DFT results

the reaction NH3* → NH2* + H* on Ru(0001) precovered with 1.9 chd per nm², 1.59 nm² cell, chd: 1,3-cyclohexadiene; harmonic transition-state theory on RPBE//rev-vdW-DF2 (remark: any barrier to entering the layer is left out); log10 of the reaction probability per collision from the gas (300 °C, if the layer doesn't block it) -10.1
the reaction Rh(acac)(cod)* → Rh(acac)* + cod* on Rh(111) precovered with 3.8 NH per nm², 1.57 nm² cell, acac: acetylacetonate, cod: 1,5-cyclooctadiene; harmonic transition-state theory on RPBE//rev-vdW-DF2 (remark: DFT didn't follow the whole path; may be too fast, as any rise to the separated fragments isn't counted); log10 of the reaction probability per collision from the gas (300 °C, if the layer doesn't block it) -36.9
reaction Mo(C6H6)2* → Mo(cyclo[CCHCHCHCHCH])(C6H6)* + H* on Mo(110) precovered with 1.7 C6H6 per nm², simulation cell of 1.75 nm² in the surface plane; harmonic transition-state theory on r2SCAN+rVV10//rev-vdW-DF2 (remark: the same calculation in rev-vdW-DF2 missed its lab check on clean surfaces' barriers; any barrier to entering the layer is left out; may be too fast, as any rise to the separated fragments isn't counted); log10 of the reaction probability per collision from the gas (300 °C, if the layer doesn't block it) 0.0